Computed values

reaction CHC* → CH* + C* on the Si-terminated tetragonal MoSi₂(112) surface
functional: r2SCAN+rVV10//rev-vdW-DF2
remark: not checked against measurements; the surface itself rearranges
surface reaction energy ΔE, each adsorbate in its own cell: 0.64 eV

Ru(0001) with 1.0 F per nm² on its terrace, etch step *RuO2F + *F → RuO2F2(g) (the Ru is an adatom, and takes F from the terrace), 1.01 nm² cell
functional: RPBE//r2SCAN+rVV10
remark: not checked against measurements; a structure isn't fully relaxed
energy change to the adsorbed product in its lowest-energy binding mode found: 0.39 eV
product desorption energy, starting from its lowest-energy adsorption mode found: 2.85 eV

CH₃OH* → CH₂OH* + H* on the Al-terminated θ-CuAl₂(001) surface
functional: optB88-vdW//rev-vdW-DF2
remark: not checked against measurements
surface reaction energy ΔE, each adsorbate in its own cell: 0.21 eV

F-transfer step from adsorbed WOF₃ to the W(110) surface, WOF₃* → WOF₂* + F*
functional: r2SCAN+rVV10//rev-vdW-DF2
remark: this method puts whole depositions too far uphill
surface reaction energy ΔE, each adsorbate in its own cell: 0.18 eV

reaction Ti(C6H6)* → Ti* + C6H6* on Si-terminated C49-TiSi2(021) (axes a < c < b)
functional: r2SCAN+rVV10//rev-vdW-DF2
remark: this method puts whole depositions too far uphill
surface reaction energy ΔE, each adsorbate in its own cell: 1.82 eV

dissociation of adsorbed SiCl₂I into SiClI* and Cl* on Si-terminated CoSi₂(111)
functional: r2SCAN+rVV10//rev-vdW-DF2
remark: not checked against measurements
surface reaction energy ΔE, each adsorbate in its own cell: -0.14 eV

O₃* → O₂* + O* on Ir(111) precovered with 9.7 O/nm², in-plane cell area 1.03 nm²
functional: rev-vdW-DF2
remark: not checked against measurements; the layer rearranges into a higher form than its reference, and a lower one may exist; it may split as it lands; the search may have missed a lower arrangement of the layer
surface reaction energy ΔE, each adsorbate in its own cell: -1.06 eV

H-transfer step from adsorbed CH₃NH₂ to the Mo(111) surface, CH₃NH₂* → CH₂NH₂* + H*
functional: rev-vdW-DF2
remark: not checked against measurements
surface reaction energy ΔE, each adsorbate in its own cell: -0.29 eV

Re(0001) with 8.6×10¹⁴ cm⁻² F adsorbed on the terrace, etch step *ReF5 + *F → ReF6(g) (the Re is an adatom, and takes F from the terrace), surface area of 1.05 nm² per cell
functional: r2SCAN+rVV10
remark: not checked against measurements; the open-shell product is less sure
net reaction energy after product desorption: 3.41 eV
product desorption energy: 1.95 eV
product desorption energy, starting from its lowest-energy adsorption mode found: 2.05 eV

Ti(0001) with 3.4 Cl per nm² on its terrace, etch step *TiCl + *Cl → TiCl2(g) (the Ti is an adatom, and takes Cl from the terrace), 1.19 nm² cell
functional: RPBE//r2SCAN+rVV10
remark: not checked against measurements; its electronic state is in doubt; r2SCAN+rVV10's magnetism here may be an artefact
ΔE_r for forming the adsorbed products, before they desorb: -0.07 eV
energy change to the adsorbed product in its lowest-energy binding mode found: -0.18 eV

bare alpha-Al₂O₃(0001), etch step *OH + *OH → *O + H2O(g) (H2O forming from OH and a neighbouring OH; once the site has reacted with 2 HF), surface area of 1.37 nm² per cell
functional: RPBE//r2SCAN+rVV10
remark: not checked against measurements; the initial surface may have a lower form
net reaction energy after product desorption: 1.66 eV
ΔE_r for forming the adsorbed products, before they desorb: 1.11 eV

model ruthenium native oxide, disordered RuO₂ on Ru(0001), OH density 3.8 per nm², reaction Ru(tmm)(CO)3 → Ru(tmm)(CO)2* + CO (Ru(tmm)(CO)3 = tricarbonyl(trimethylenemethane)ruthenium) at a full inhibitor layer of acetic acid (bound by AcOH + OH* → C2H3O2* + H2O; 3.8 per nm²), A = 1.57 nm² per cell
functional: rev-vdW-DF2//r2SCAN+rVV10
remark: not checked against measurements; its electronic state is in doubt; one patch of a glass that a learned potential made
E(separated products) − E(separated reactants): 1.00 eV

bare monoclinic HfO2(-111), etch step HBr(g) → Br (on 1 Hf) + H (on 1 O) (HBr splitting its H-Br bond, starting over Hf and O), 1.31 nm² cell
functional: rev-vdW-DF2//r2SCAN+rVV10
remark: not checked against measurements
reaction energy ΔE_r from the isolated reactants to the product: -1.93 eV

O–H bond scission in adsorbed OH on Rh(211) with an O precoverage of 7.5 × 10^14 cm⁻², in-plane cell area 1.07 nm²
functional: r2SCAN+rVV10//rev-vdW-DF2
remark: not checked against measurements; the slab's lower magnetic state isn't used
surface reaction energy ΔE, each adsorbate in its own cell: 0.89 eV

clean TiN(100) surface, reaction [C4H4N]* + MoO2Cl2 → Cl* + [C4H4N]MoO2Cl* at a full inhibitor layer of pyrrole (bound by pyrrole → C4H4N* + ½ H2; 3.9 per nm²), A = 1.78 nm² per cell
functional: r2SCAN+rVV10
remark: not checked against measurements; other bonds change too
reaction energy from the separated reactants to the adsorbed products: -1.93 eV

methyl-functionalized amorphous SiO₂ (model of SiOCH) with 2.8 Si-CH₃/nm² and 1.4 OH/nm², reaction O-H* + Ru(C6H6)(chd) → O-Ru(C6H6)(chd·H)* (Ru(C6H6)(chd) = (benzene)(1,3-cyclohexadiene)ruthenium), A = 1.45 nm² per cell
functional: rev-vdW-DF2//r2SCAN+rVV10
remark: not checked against measurements; one patch of a glass that a learned potential made; the slab may have a lower form
reaction energy from the separated reactants to the adsorbed products: -0.59 eV

PO* + * → O* + P* on Al/Rh-terminated RhAl(110), with * a surface site
functional: optB88-vdW//rev-vdW-DF2
remark: not checked against measurements
surface reaction energy ΔE, each adsorbate in its own cell: -0.07 eV

Al(111) with 3.6×10¹⁴ cm⁻² H adsorbed on the terrace, etch step *AlH + *H → AlH2(g) (the Al is an adatom, and takes H from the terrace), surface area of 1.10 nm² per cell
functional: RPBE//r2SCAN+rVV10
remark: not checked against measurements; the open-shell product is less sure
net reaction energy after product desorption: 1.23 eV
product desorption energy: 1.96 eV

the reaction SiFI2* → SiI2* + F* on Ru/Si-terminated CsCl-type RuSi(110)
functional: r2SCAN+rVV10//rev-vdW-DF2
remark: not checked against measurements
surface reaction energy ΔE, each adsorbate in its own cell: 1.37 eV

H loss from SiH₂Cl* to give SiHCl* and H* on the Si-terminated (210) facet of HfSi (axis convention b < c < a)
functional: optB88-vdW//rev-vdW-DF2
remark: not checked against measurements
surface reaction energy ΔE, each adsorbate in its own cell: 0.07 eV

the reaction CHCHCCH* → CHCCHC* + H* on Cu(111)
functional: rev-vdW-DF2
remark: not checked against measurements
surface reaction energy ΔE, each adsorbate in its own cell: 1.03 eV

native oxide of molybdenum, modeled as amorphous MoO₃ with 4.1 OH per nm², reaction MoCl5 → MoCl4* + Cl* at a full inhibitor layer of aniline (bound by aniline + OH* → C6H6N* + H2O; 2.7 per nm²), A = 1.46 nm² per cell
functional: optB88-vdW//r2SCAN+rVV10
remark: not checked against measurements; one patch of a glass that a learned potential made
reaction energy from the separated reactants to the adsorbed products: -1.14 eV

Si₂N₂O (amorphous), reaction Si-N + NH3 → Si-NH2 + H-N of one molecule with one Si-N bond, for one 1.87 Å bond chosen to give a low-energy product, with 1 O plus 3 N around the Si under attack and 3 Si around the leaving N, at 89° and 153° to the bond
functional: PBE0-D3(BJ) on r2SCAN+rVV10 geometries
remark: the same calculation in r2SCAN+rVV10 missed its lab check on reaction energies; a learned potential made the glass
ΔE_r with respect to the isolated gas molecule and the empty glass host (exothermic if < 0): -1.28 eV

amorphous Si₃N₄ with surface densities of 4.3 NH₂ and 4.3 NH per nm², reaction Co(CO)3(NO) → Co(CO)2(NO)* + CO, A = 1.16 nm² per cell
functional: r2SCAN+rVV10
remark: not checked against measurements; its edge-sharing tetrahedra may be unusually reactive; one patch of a glass that a learned potential made; the slab has a lower form
reaction energy from the separated reactants to the adsorbed products: 0.06 eV
E(separated products) − E(separated reactants): 0.29 eV
desorption energy of the gaseous by-product: 0.23 eV